Compound & Symmetry & System & Theory & Remark & ZPL energy for electron capture by the 0 charge state [eV] & Relaxation energy E_rel (electron capture, initial charge 0) [eV] & avg. phonon energy (e⁻ capture at q = 0) [meV] & S (Huang–Rhys, lower bound) for e⁻ capture at q = 0 & Classical NMP barrier (e⁻ capture, initial charge state 0) [eV] & PL band width W(300 K) for electron capture by the 0 state [eV] \\
\hline
cubic ordered Mg₀.₇₅Cd₀.₂₅Te & P4̄3m & Na substituting for Cd, an ordered alloy & r²SCAN+rVV10 with HSE06 band edges + a polaron self-interaction correction & not converged with the cell's size; this method missed its lab check on levels & 2.08 & 0.40 & 24 & 16.9 & 1.77 & 0.35 \\